First-principles data

Pmc21 ScAlN2(110) on Im-3m Fe(110) was studied in r2SCAN+rVV10 (remark: an idealized interface; this method failed its lab check), where its clamped-ion inverse interface capacitance equals -1.5 m²/F and its ΔEOT (frozen ions) equals -0.5 angstrom.
Within r2SCAN+rVV10 with HSE06 band edges, Pm-3m HfRu(110) on Pm-3m CsHgF3(110) (remark: this method failed a lab check: a barrier's change between two metals on one substrate) is found to have a barrier height ΦBn of -0.07 eV and a barrier height ΦBp of 2.40 eV.
Within r2SCAN meta-GGA, a crystalline Cr gate on a-HfSiO4, interfacial oxygen 7 nm⁻² (remark: a learned potential made the glass) is found to have a Φm of the separated electrode of 5.477 eV and a rigid work of separation of 1.016 J m⁻².
Within r2SCAN+rVV10, Pm-3m YPd3(100) on P63/mmc YSF(10-10) is found to have a shortest distance across the interface of 2.36 angstrom and an interface dipole potential of 0.17 eV.
Within r2SCAN+rVV10, the Fm-3m Ag (111)/P63/mmc Nb4AlC3 (0001) interface is found to have an ideal work of separation (W_sep) of 3.11 J m⁻², a shortest distance across the interface of 2.75 angstrom and a contact potential difference (CPD) of 0.06 eV.
Within r2SCAN+rVV10, the P-62m Pd2Si (10-10)/Pnma TcP3 (100) interface is found to have a shortest distance across the interface of 2.28 angstrom and an interface dipole potential of -0.11 eV.
P-doped TiN(111)/4H-SiC(0001) interface (P on Si site) (sheet concentration of 3.05×10¹⁴ atoms/cm²) was studied in HSE06 hybrid DFT (remark: a lone dopant may differ; an idealized interface; the same calculation in r2SCAN failed its lab check on Si and Ge), where its relative energy of the dopant on a bulk-like Si site in 4H-SiC, referenced to the main interface site equals 1.13 eV, its ΔE for Si-site substitution in atomic layer 3 of 4H-SiC, relative to the main interface site equals 0.53 eV and its Si-substitutional impurity energy in the first 4H-SiC atomic layer at the interface, with the main interface site as zero equals 0.00 eV.
Within r2SCAN meta-GGA, La3In on BAs(110) is found to have an interfacial energy per unit area (γ_int) of -1.28 J m⁻².
the F-43m BAs (110)/P21/c As2Se3 (010) interface was studied in r2SCAN+rVV10, where its ideal work of separation (W_sep) equals 0.30 J m⁻², its shortest distance across the interface equals 2.11 angstrom and its interface dipole potential equals 0.63 eV.
a CoSi2 contact to Si (111), with interfacial Pt was studied in r2SCAN meta-GGA, where its interfacial energy per unit area (γ_int) equals 0.11 J m⁻².
Within r2SCAN+rVV10, the Cmcm ScGe (010)/F-43m BeTe (110) interface is found to have a shortest distance across the interface of 2.62 angstrom and an interface dipole potential of -1.41 eV.
Within r2SCAN+rVV10 with HSE06 band edges, Fddd TiGe2 (111)/Cc Cu2SiS3 (010) (remark: this method failed a lab check: a barrier's change between two metals on one substrate) is found to have a barrier height ΦBn of 1.69 eV and a barrier height ΦBp of 0.81 eV.
Within r2SCAN+rVV10 with HSE06 band edges, P-421m BaTe3(101) on Fm-3m K2Se(111) is found to have a valence band offset of the film with respect to the substrate of -0.03 eV and a conduction band offset of the film with respect to the substrate of -1.61 eV.
Within r2SCAN+rVV10, the Pmmn CuTe (001)/I-42d ZnGeAs2 (110) interface (remark: this method failed a lab check: work of separation) is found to have an ideal work of separation (W_sep) of 0.28 J m⁻².
Within r2SCAN meta-GGA, largely disordered CdLu on amorphous ZrO2 with 2 O/nm² between them (remark: a learned potential made the glass; this method failed its lab check) is found to have a metal gate effective work function of 3.401 eV.
a Ho contact to 3C-SiC (110) was studied in r2SCAN meta-GGA, where its interfacial energy per unit area (γ_int) equals 0.70 J m⁻².